Computed values

r2SCAN with spin–orbit coupling predicts that tetragonal CrNi2Pt (P4/mmm) has an orbital moment of Cr for a-axis magnetisation of 0.009 μ_B and an orbital moment of Ni for a-axis magnetisation of 0.013 μ_B.

r2SCAN with spin–orbit coupling predicts that NiPdPtCu (P4mm) has a Pd orbital moment for magnetization along the c axis of 0.024 μ_B, a Pt orbital moment for magnetization along the c axis of 0.071 μ_B, an orbital moment of Ni for a-axis magnetisation of 0.042 μ_B and an orbital moment of Pd for a-axis magnetisation of 0.026 μ_B.

r2SCAN with spin–orbit coupling predicts that Sr2CrSbO6 (I4/m) has an orbital moment of Cr for a-axis magnetisation of -0.029 μ_B.

r2SCAN with spin–orbit coupling predicts that YCo2RhB2 (Cmmm) has a Co orbital moment for magnetization along the c axis of 0.027 μ_B.

r2SCAN with spin–orbit coupling gives NbMnIrGa (F-43m) a Mn orbital moment for magnetization along the c axis of 0.030 μ_B, an Ir orbital moment for magnetization along the c axis of 0.004 μ_B, an orbital moment of Mn for a-axis magnetisation of 0.031 μ_B and an orbital moment of Ir for a-axis magnetisation of -0.013 μ_B.

r2SCAN with spin–orbit coupling gives FeNi6Zn2 (P-62m) a Fe orbital moment for magnetization along the c axis of 0.049 μ_B and an orbital moment of Fe for a-axis magnetisation of 0.054 μ_B.

r2SCAN with spin–orbit coupling gives trigonal SrFeIO6 (P312) a mL(Fe) with the spin axis along [−0.02 0 1] of 0.016 μ_B and a mL(Fe) with the spin axis along [1 0 0.02] of 0.015 μ_B.

r2SCAN with spin–orbit coupling gives tetragonal MnFe2F8 (I-42m) a Mn orbital moment for magnetization along the c axis of 0.002 μ_B, a Fe orbital moment for magnetization along the c axis of 0.013 μ_B, an orbital moment of Mn for a-axis magnetisation of 0.002 μ_B and an orbital moment of Fe for a-axis magnetisation of 0.014 μ_B.

r2SCAN with spin–orbit coupling gives orthorhombic Fe6CoRh5 (Immm) an orbital moment of Co for a-axis magnetisation of 0.065 μ_B.

r2SCAN with spin–orbit coupling gives hexagonal Mn3Al9Ge (P6_3/mmc) a Mn orbital moment for magnetization along the c axis of 0.017 μ_B and an orbital moment of Mn for a-axis magnetisation of 0.021 μ_B.

r2SCAN with spin–orbit coupling predicts that Mn3CoRh2As3 (Amm2) has an orbital moment of Co for a-axis magnetisation of 0.049 μ_B and an orbital moment of Rh for a-axis magnetisation of 0.005 μ_B.

r2SCAN with spin–orbit coupling gives tetragonal Ti4MnBi2 (I4/mcm) a Bi orbital moment for magnetization along the c axis of 0.011 μ_B, an orbital moment of Mn for a-axis magnetisation of 0.010 μ_B and an orbital moment of Bi for a-axis magnetisation of 0.015 μ_B.

r2SCAN with spin–orbit coupling gives ZrMn6Ge6 (P6/mmm) a Mn orbital moment for magnetization along the c axis of 0.022 μ_B and an orbital moment of Mn for a-axis magnetisation of 0.019 μ_B.

r2SCAN with spin–orbit coupling predicts that tetragonal ordered W0.5Mo0.5Cr7 (P4/mmm) has a W orbital moment for magnetization along the c axis of -0.022 μ_B, a Mo orbital moment for magnetization along the c axis of -0.005 μ_B, an orbital moment of W for a-axis magnetisation of -0.024 μ_B and an orbital moment of Mo for a-axis magnetisation of -0.007 μ_B.

r2SCAN with spin–orbit coupling gives Y2MgFe2 (Cmmm) an Y orbital moment for magnetization along the c axis of -0.005 μ_B, a Fe orbital moment for magnetization along the c axis of 0.051 μ_B, an orbital moment of Y for a-axis magnetisation of -0.007 μ_B and an orbital moment of Fe for a-axis magnetisation of 0.054 μ_B.

r2SCAN with spin–orbit coupling gives tetragonal Co2ZnGe (P4/mmm) a Co orbital moment for magnetization along the b axis of 0.029 μ_B.

r2SCAN with spin–orbit coupling gives tetragonal NiRu4Ir5 (P4/mmm) an orbital moment of Ni for a-axis magnetisation of 0.029 μ_B.

r2SCAN with spin–orbit coupling predicts that monoclinic Ni2Rh3 (C2/m) has a m_orb(Ni) for M ∥ [3 0 −2] of 0.067 μ_B.

r2SCAN with spin–orbit coupling predicts that orthorhombic ScHf2Fe (Cmcm) has a Sc orbital moment for magnetization along the c axis of 0.008 μ_B, a Hf orbital moment for magnetization along the c axis of -0.035 μ_B, a Fe orbital moment for magnetization along the c axis of 0.020 μ_B and an orbital moment of Sc for a-axis magnetisation of -0.009 μ_B.

r2SCAN with spin–orbit coupling gives trigonal TiFe2P2 (P-3m1) a mL(Ti) with the spin axis along [0.50 1 0.80] of 0.014 μ_B, a mL(Fe) with the spin axis along [0.50 1 0.80] of 0.056 μ_B, a mL(Ti) with the spin axis along [0.50 1 −0.39] of -0.007 μ_B and a mL(Fe) with the spin axis along [0.50 1 −0.39] of 0.050 μ_B.

r2SCAN with spin–orbit coupling gives cubic MoMnRuAl (F-43m) a Mn orbital moment for magnetization along the c axis of 0.019 μ_B, a Ru orbital moment for magnetization along the c axis of 0.008 μ_B, an orbital moment of Mn for a-axis magnetisation of 0.021 μ_B and an orbital moment of Ru for a-axis magnetisation of 0.004 μ_B.

r2SCAN with spin–orbit coupling gives rhombohedral Ti3Fe8In (R3m) an In orbital moment for magnetization along the c axis of 0.003 μ_B and an orbital moment of In for a-axis magnetisation of 0.004 μ_B.

r2SCAN with spin–orbit coupling predicts that tetragonal Nb14WFe (P4/mmm) has a Fe orbital moment for magnetization along the c axis of 0.059 μ_B and an orbital moment of Fe for a-axis magnetisation of 0.059 μ_B.

r2SCAN with spin–orbit coupling gives hexagonal YMn6Si6 (P6/mmm) a Mn orbital moment for magnetization along the c axis of 0.022 μ_B and an orbital moment of Mn for a-axis magnetisation of 0.015 μ_B.